First-principles data

L21 Rh<sub>2</sub>MnSb; HSE06 hybrid DFT (remark: doubtful: the cell is unstable against strain in DFT); bulk modulus 177 GPa
Sn<sub>3</sub>Co<sub>2</sub> in P-3m1, no. 164; DFT (PBEsol); bulk modulus 121 GPa
Al<sub>3</sub>TaW<sub>2</sub> in Cmmm, no. 65; PET-OMat-S (machine-learned potential); bulk modulus 180 GPa
ordered Cd<sub>0.6</sub>Zn<sub>0.4</sub>Se<sub>0.8</sub>Te<sub>0.2</sub> in Cm, no. 8; MACE-MPA-0 (machine-learned potential); bulk modulus 44 GPa
Ag<sub>2</sub>Mg<sub>3</sub>Sr in P6/mmm, no. 191; DFT (PBEsol); bulk modulus 44 GPa
BiBaAsO<sub>6</sub> in P312, no. 149; MACE-MPA-0 (machine-learned potential); bulk modulus 81 GPa
ordered Ga<sub>0.25</sub>Al<sub>0.75</sub>P<sub>0.75</sub>Sb<sub>0.25</sub> in Amm2, no. 38; MACE-MPA-0 (machine-learned potential); bulk modulus 82 GPa
Al6PAs5 in P-4m2; DFT (PBEsol); bulk modulus 75 GPa
ordered Sr<sub>0.5</sub>Ca<sub>0.5</sub>YAu<sub>2</sub>Zn<sub>2</sub> in C2/m, no. 12; PET-MAD-S 1.6 (machine-learned potential); bulk modulus 58 GPa
BaSrSi in F-43m; DFT-LDA; bulk modulus 26 GPa
Ba<sub>4</sub>O<sub>3</sub>F<sub>2</sub> in C2/m, no. 12; PET-OMAD-S (machine-learned potential); bulk modulus 51 GPa
Sc3HfAl2Rh6 in Immm; DFT (PBEsol); bulk modulus 178 GPa
AgCd<sub>3</sub>Ba<sub>2</sub> in R-3m, no. 166; DFT (PBEsol); bulk modulus 37 GPa
CuHf<sub>4</sub>Sc in P4/mmm, no. 123; PET-MAD-S 1.6 (machine-learned potential); bulk modulus 80 GPa
Bi<sub>4</sub>Sb<sub>2</sub>Se<sub>3</sub> in P-3m1, no. 164; DFT-LDA; bulk modulus 52 GPa
PbCs<sub>2</sub>I<sub>4</sub> in C2/m, no. 12; MACE-MPA-0 (machine-learned potential); bulk modulus 12 GPa
TlCs<sub>4</sub>Br<sub>5</sub> in I4, no. 79; DFT (PBEsol); bulk modulus 13 GPa
Hg<sub>2</sub>GeTe<sub>4</sub> in I-4, no. 82; DFT (PBEsol); bulk modulus 32 GPa
GaAuZr in F-43m, no. 216; DFT-LDA; bulk modulus 142 GPa
In<sub>2</sub>Zn<sub>2</sub>LaBa in P-3m1, no. 164; DFT (PBEsol); bulk modulus 44 GPa
K2TeSOF4 in Cm; DFT (PBEsol); bulk modulus 14 GPa
ordered CaGa<sub>0.5</sub>Al<sub>0.5</sub> in R3m, no. 160; HSE06+D3(BJ); bulk modulus 31 GPa
NiMgP in P-6m2, no. 187; DFT (PBEsol); bulk modulus 106 GPa
ordered Ge<sub>0.25</sub>Si<sub>0.75</sub> in P2/m, no. 10; PET-OMAD-S (machine-learned potential); bulk modulus 82 GPa
RhTa<sub>5</sub> in C2/m, no. 12; PET-OMat-S (machine-learned potential); bulk modulus 207 GPa
Au6ZnCu2 in P-1; PET-MAD-S 1.6 (machine-learned potential); bulk modulus 121 GPa
ordered Ag<sub>2</sub>Si<sub>0.5</sub>Ge<sub>0.5</sub>Te<sub>3</sub> in Cm, no. 8; DFT (PBEsol); bulk modulus 49 GPa
TiW<sub>2</sub>Ta in C2/m, no. 12; EAM (force field); bulk modulus 211 GPa
InCuHf<sub>2</sub> in P4/mmm, no. 123; PET-OMat-S (machine-learned potential); bulk modulus 109 GPa
AlYN<sub>2</sub> in P3m1, no. 156; DFT (PBEsol); bulk modulus 138 GPa
ordered Si<sub>0.75</sub>Ge<sub>0.25</sub>SSe in P1, no. 1; rVV10; bulk modulus 18 GPa
Bi<sub>2</sub>In<sub>2</sub>Se<sub>5</sub> in P-3m1, no. 164; BEEF-vdW; bulk modulus 19 GPa